DFT results

With r2SCAN+U, we obtain for Cr1 Mn3 O6 in R$\bar{3}$, rhombohedral a volume of 10.3 Å³/atom.

With r2SCAN+rVV10, we obtain for Cl6 K1 Ru1 Zn1 in P312, trigonal a volume of 25.6 Å³/atom.

Calculations on C$_{13}$H$_{10}$ClNO$_{2}$ in P$\bar{1}$, triclinic with r2SCAN+rVV10 yield a volume of 9.9 Å³/atom.

Calculations on Mg1 Ni1 O9 P2 V1 in Pnma, orthorhombic with r2SCAN+U yield a volume of 11.3 Å³/atom.

Calculations on CsMgSbCl6 in P312 with r2SCAN+rVV10 yield a volume of 33.2 Å³/atom.

Calculations on Al2 Rh4 Sc1 Ti1 in P4/mmm, tetragonal with r2SCAN yield a volume of 14.4 Å³/atom.

Calculations on Cr2 H9 Na3 in P$\bar{3}$m1, trigonal with r2SCAN yield a volume of 10.5 Å³/atom.

With r2SCAN+rVV10, we obtain for BaZn3Sb3 in P63/m a volume of 30.6 Å³/atom.